DFT results

Formula, Symmetry, Functional, Magnetization M [Bohr magnetons per atom]
Cu₂GeS₄Tl₂, "Ccce, No. 68", HSE06+D3, 0.00
NiPd₃Te₄, "I-42m, No. 121", r2SCAN+rVV10, 0.00